Calculated properties

Task: estimate the LDA result for ordered In$_{0.5}$Sc$_{0.5}$N (space group I-42d).
Answer: calculated band gap E$_g$ 1.96 eV